DFT results

According to HSE06 hybrid DFT, Si substituting for Ga in Mg2Ga2Al3 in C2/m (1 in 8) has a substitution energy of 0.28 eV.
According to r2SCAN meta-GGA, monoclinic palladium zinc oxide Pd3Zn2O8 in C2/m (remark: doubtful) has a mean electron mass of 1.12 m_e.
According to HSE06 hybrid DFT, a lead-on-lanthanum substitution (Pb_La) (site 2 of 2) in triclinic lanthanum tungsten oxide La2W2O9 in P-1 (1 in 4) (remark: doubtful: it includes the strain energy of another functional's geometry) has a substitution energy of 8.92 eV.
According to DFT (PBEsol), the tetragonal ZnPrSbO(101) surface in P4/nmm (7.5 Å film) has a net moment of 0.52 μB/atom.
At the r2SCAN meta-GGA level, a neutral missing magnesium atom (v_Mg) (site 1 of 2) in monoclinic magnesium zinc oxide Mg3ZnO4 in C2/c (32-atom cell) shows a mean outward shift of the defect site's first shell of neighbours of 0.133 Å and a largest shift of a host atom of 0.140 Å.
At the DD-PBE0 level, tetragonal HfRb2ClBr5 in I4mm shows a theoretical widest gap near the Fermi level of 5.865 eV and a theoretical gap between filled and empty levels of 5.865 eV.
According to OFR2, trigonal intermetallic BaLaAu2Zn2 in P-3m1 has a density of states within about 0.4 eV of the Fermi level of 0.723 states/eV per atom.
At the DFT (PBEsol) level, SrCoGe2O6 in C2/c (remark: without LO-TO splitting) shows a top optical phonon of 787 cm-1.